- monoclinic BaVF$_{7}$ (#11): DFT-HSE06 calculated band gap 4.30 eV
- rhombohedral V$_{4}$Cr$_{2}$Ga (#166): DFT-r2SCAN calculated band gap 0.00 eV
- monoclinic CsTlFe$_{2}$Cl$_{8}$ (#12): DFT-HSE06 calculated band gap 3.35 eV
- monoclinic GeOSe (#5): DFT-HSE06 calculated band gap 2.62 eV